When the AB-type thermal ALD process for Ir on Ir(100) (A = Ir(butadiene)Cp, B = NH3) (doses: 10 Pa for 2 s then 100 Pa for 10 s, with 5 s purges) is calculated with a mean-field microkinetic model on optB88-vdW//rev-vdW-DF2 (worse than guessing on published processes) (remark: this model missed its lab check; the model has no sink for the precursor's carbon, so any that stays limits growth; self-limited growth), the net Ir gain per ALD cycle at a substrate temperature of 400 °C is 1.1 atoms/nm².